Simulation summary

| compound | space group | functional | result |
|---|---|---|---|
| Ta6Nb5Rh | Immm | r²SCAN | Ta 5d orbital occupancy per atom 3.9; mean energy of the filled tantalum 5d states measured from the Fermi level -1.86 eV; Nb 4d orbital occupancy per atom 4.4; mean energy of the filled niobium 4d states measured from the Fermi level -1.78 eV; Rh 4d orbital occupancy per atom 8.1; mean energy of the filled rhodium 4d states measured from the Fermi level -3.24 eV |
| HfTiZn2In | Amm2, #38 | r²SCAN | Hf 5d orbital occupancy per atom 3.5; mean energy of the filled hafnium 5d states measured from the Fermi level -1.92 eV; Ti 3d orbital occupancy per atom 3.1; mean energy of the filled titanium 3d states measured from the Fermi level -1.15 eV; Zn 3d orbital occupancy per atom 9.9; mean energy of the filled zinc 3d states measured from the Fermi level -7.35 eV |
| C18H17F3N2 | P-1 | r2SCAN+rVV10 | F 2p orbital occupancy per atom 5.1; occupied F 2p band center relative to the valence band maximum -6.47 eV |
| Rb2PdTe3O12 | R-3m, #166 | r²SCAN | Rb 4p orbital occupancy per atom 6.0; occupied Rb 4p band center relative to the valence band maximum -8.72 eV; Pd 4d orbital occupancy per atom 7.8; occupied Pd 4d band center relative to the valence band maximum -3.67 eV; Te 5s orbital occupancy per atom 0.7; occupied Te 5s band center relative to the valence band maximum -10.27 eV |
| K3Ba2PuO6 | C2/m | r2SCAN+U | Pu 5f orbital occupancy per atom 4.6; occupied Pu 5f band center relative to the valence band maximum -1.55 eV; O 2p orbital occupancy per atom 5.1; occupied O 2p band center relative to the valence band maximum -1.76 eV |
| Pd2PtSn | F-43m, #216 | r²SCAN | Sn 5p orbital occupancy per atom 2.6; mean energy of the filled tin 5p states measured from the Fermi level -4.36 eV |
| Ca2Ag3GaAl4 | P-4m2, #115 | r²SCAN | Ag 4d orbital occupancy per atom 9.7; mean energy of the filled silver 4d states measured from the Fermi level -5.66 eV; Ga 4s orbital occupancy per atom 1.1; mean energy of the filled gallium 4s states measured from the Fermi level -6.74 eV; Ga 4p orbital occupancy per atom 2.6; mean energy of the filled gallium 4p states measured from the Fermi level -3.19 eV |
| Cd(H2PO2)2 | C2/c, #15 | r2SCAN+rVV10 | O 2p orbital occupancy per atom 5.1; occupied O 2p band center relative to the valence band maximum -2.40 eV |
| LiBaNpSe3 | Cmcm | r2SCAN+rVV10 | Ba 5p orbital occupancy per atom 6.0; occupied Ba 5p band center relative to the valence band maximum -13.65 eV; Np 6d orbital occupancy per atom 2.0; Np 5f orbital occupancy per atom 4.2; occupied Np 5f band center relative to the valence band maximum -0.54 eV; Se 4p orbital occupancy per atom 4.9 |
| RaAl2Br8 | P2/c, #13 | r2SCAN+rVV10 | Al 3p orbital occupancy per atom 1.6; Br 4p orbital occupancy per atom 5.5; occupied Br 4p band center relative to the valence band maximum -1.35 eV |
| PtInF7 | P21/c | r²SCAN | F 2p orbital occupancy per atom 5.5; occupied F 2p band center relative to the valence band maximum -3.40 eV |
| Rb3PrBi2S6 | C2/m, #12 | r2SCAN+rVV10 | Rb 4p orbital occupancy per atom 6.0; occupied Rb 4p band center relative to the valence band maximum -10.30 eV; Pr 5d orbital occupancy per atom 1.8; Bi 6s orbital occupancy per atom 2.0; occupied Bi 6s band center relative to the valence band maximum -9.47 eV; Bi 6p orbital occupancy per atom 2.1 |
| Pd2Au6Sn | P42/mnm | r²SCAN | Sn 5p orbital occupancy per atom 2.7; mean energy of the filled tin 5p states measured from the Fermi level -4.51 eV |
| SnGeO3 | R-3, #148 | r²SCAN | Sn 5s orbital occupancy per atom 1.6; occupied Sn 5s band center relative to the valence band maximum -4.27 eV; Sn 5p orbital occupancy per atom 1.1; occupied Sn 5p band center relative to the valence band maximum -3.57 eV; Ge 4s orbital occupancy per atom 0.5; occupied Ge 4s band center relative to the valence band maximum -9.07 eV |
| Ca(VO)2(PO4)2·4H2O | P1, #1 | r2SCAN+U | V 3d orbital occupancy per atom 3.0; occupied V 3d band center relative to the valence band maximum -3.48 eV; H 1s orbital occupancy per atom 0.4; occupied H 1s band center relative to the valence band maximum -8.59 eV; P 3p orbital occupancy per atom 1.0; occupied P 3p band center relative to the valence band maximum -6.57 eV |
| Zn3GaAl12 | P4/mmm, #123 | r²SCAN | Al 3p orbital occupancy per atom 2.2; mean energy of the filled aluminum 3p states measured from the Fermi level -4.59 eV |
| La2Ir2Ge2C | C2/m, #12 | r²SCAN | La 5d orbital occupancy per atom 2.1; mean energy of the filled lanthanum 5d states measured from the Fermi level -2.87 eV; La 4f orbital occupancy per atom 0.2; mean energy of the filled lanthanum 4f states measured from the Fermi level -2.00 eV; Ir 5d orbital occupancy per atom 7.7; mean energy of the filled iridium 5d states measured from the Fermi level -3.78 eV |
| FeCoRh4Ga2 | P4/mmm, #123 | r²SCAN | Ga 4s orbital occupancy per atom 1.2; mean energy of the filled gallium 4s states measured from the Fermi level -7.42 eV; Ga 4p orbital occupancy per atom 2.3; mean energy of the filled gallium 4p states measured from the Fermi level -4.03 eV |
| MnNi5Ge | P4/mmm, #123 | r²SCAN | Mn 3d orbital occupancy per atom 5.7; mean energy of the filled manganese 3d states measured from the Fermi level -2.62 eV; Ni 3d orbital occupancy per atom 8.9; mean energy of the filled nickel 3d states measured from the Fermi level -1.93 eV; Ge 4s orbital occupancy per atom 1.5; mean energy of the filled germanium 4s states measured from the Fermi level -9.55 eV |
| Ti4Co3Cu | Pmmm, #47 | r²SCAN | Ti 3d orbital occupancy per atom 3.0; mean energy of the filled titanium 3d states measured from the Fermi level -2.20 eV; Co 3d orbital occupancy per atom 7.8; mean energy of the filled cobalt 3d states measured from the Fermi level -2.67 eV; Cu 3d orbital occupancy per atom 9.6; mean energy of the filled copper 3d states measured from the Fermi level -3.66 eV |
| Sn3GeTe4 | P4/mmm | r2SCAN+rVV10 | Sn 5s orbital occupancy per atom 1.9; mean energy of the filled tin 5s states measured from the Fermi level -6.70 eV; Sn 5p orbital occupancy per atom 2.0; Ge 4s orbital occupancy per atom 1.9; mean energy of the filled germanium 4s states measured from the Fermi level -8.01 eV; Ge 4p orbital occupancy per atom 2.1 |
| BaAuAs2 | Cmcm, #63 | r2SCAN+rVV10 | Ba 5p orbital occupancy per atom 6.0; mean energy of the filled barium 5p states measured from the Fermi level -13.60 eV; Au 5d orbital occupancy per atom 9.6; mean energy of the filled gold 5d states measured from the Fermi level -5.06 eV; As 4s orbital occupancy per atom 1.8; mean energy of the filled arsenic 4s states measured from the Fermi level -10.84 eV |
| MnSb2Te4 | C2/m | r2SCAN+rVV10 | Mn 3d orbital occupancy per atom 5.4; occupied Mn 3d band center relative to the valence band maximum -3.41 eV; Sb 5s orbital occupancy per atom 1.9; occupied Sb 5s band center relative to the valence band maximum -9.06 eV; Sb 5p orbital occupancy per atom 2.7; Te 5s orbital occupancy per atom 1.9 |
| Au2CuGe | P4/mmm | r²SCAN | Au 5d orbital occupancy per atom 9.7; mean energy of the filled gold 5d states measured from the Fermi level -4.86 eV; Cu 3d orbital occupancy per atom 9.8; mean energy of the filled copper 3d states measured from the Fermi level -2.54 eV; Ge 4s orbital occupancy per atom 1.8; mean energy of the filled germanium 4s states measured from the Fermi level -7.98 eV |
| Sr2PdAuIn4 | Amm2, #38 | r²SCAN | In 5p orbital occupancy per atom 2.4; mean energy of the filled indium 5p states measured from the Fermi level -2.55 eV |
| BiAl2Se4 | P4/nnc, #126 | r2SCAN+rVV10 | Bi 6s orbital occupancy per atom 1.9; occupied Bi 6s band center relative to the valence band maximum -9.65 eV; Bi 6p orbital occupancy per atom 2.5; occupied Bi 6p band center relative to the valence band maximum -2.23 eV; Al 3p orbital occupancy per atom 1.7; Se 4p orbital occupancy per atom 4.6 |
| HgZr(AsO4)2 | C2/m | r²SCAN | As 4p orbital occupancy per atom 1.1; occupied As 4p band center relative to the valence band maximum -4.66 eV; O 2p orbital occupancy per atom 5.0; occupied O 2p band center relative to the valence band maximum -2.37 eV |
| C5H6O6U | P2_1/c, #14 | r2SCAN+rVV10 | U 6d orbital occupancy per atom 1.7; occupied U 6d band center relative to the valence band maximum -3.16 eV; U 5f orbital occupancy per atom 2.6; occupied U 5f band center relative to the valence band maximum -1.25 eV; H 1s orbital occupancy per atom 0.7; occupied H 1s band center relative to the valence band maximum -3.45 eV |
| NiPt12Ga3 | P4/mmm, #123 | r²SCAN | Ga 4p orbital occupancy per atom 2.1; mean energy of the filled gallium 4p states measured from the Fermi level -5.05 eV |
| Ta4ZnSiC2 | P-6m2, #187 | r²SCAN | C 2p orbital occupancy per atom 3.3; mean energy of the filled carbon 2p states measured from the Fermi level -5.13 eV |
| Sc5Au2Ga2 | Cmce, #64 | r²SCAN | Ga 4p orbital occupancy per atom 2.8; mean energy of the filled gallium 4p states measured from the Fermi level -1.94 eV |
| ZnAl2S4 | P-42m, #111 | r²SCAN | Zn 3d orbital occupancy per atom 10; occupied Zn 3d band center relative to the valence band maximum -5.95 eV; Al 3p orbital occupancy per atom 1.6; S 3p orbital occupancy per atom 4.9; occupied S 3p band center relative to the valence band maximum -2.28 eV |